MoNi2 (Fd-3m), on the lattice of NbNi2 by PBEsol → net magnetic moment 0.04 μB/atom
Nb2RuN (P-6m2) by r2SCAN → formation energy -0.50 eV/atom